{"compound": "intermetallic Ti2Pd3(001) slab", "space_group": "#63", "system": "6.8 Å thin film", "method": "r2SCAN", "D(E) averaged from about 0.2 eV below to about 0.2 eV above E_F [states/eV per atom]": 0.881}
{"compound": "poitevinite (H2CuSO5)", "system": "freestanding sheet, 1 ML", "method": "PBE+D3(BJ)", "energy of cleavage [J m-2]": 0.70}
{"compound": "Th3YP7Cl", "space_group": "#6", "system": "mid pair", "method": "r²SCAN+SOC", "D(E) averaged from about 0.4 eV below to about 0.4 eV above E_F [states/eV per atom]": 0.125}
{"compound": "ordered SnS1.5Se0.5", "space_group": "#8", "method": "PBE+D3(BJ)", "mean interlayer d-spacing [Å]": 5.864}
{"compound": "Sc3BiSeTe5", "space_group": "#8", "method": "LDA", "volume per atom [Å3/atom]": 27.9}
{"compound": "cobalt nickel silicide CoNiSi2", "space_group": "#4", "system": "(001)-oriented surface, 4.5 Å thin film", "method": "revPBE", "D(E) averaged from about 0.2 eV below to about 0.2 eV above E_F [states/eV per atom]": 0.572}
{"compound": "Ga3P2As", "space_group": "#156", "method": "LDA", "volume per atom [Å3/atom]": 20.4}
{"compound": "zirconium tantalum selenide Zr3TaSe8", "space_group": "#10", "system": "freestanding sheet, number of layers: 2", "method": "PBE+D3(BJ)", "vacuum work function [eV]": 5.08}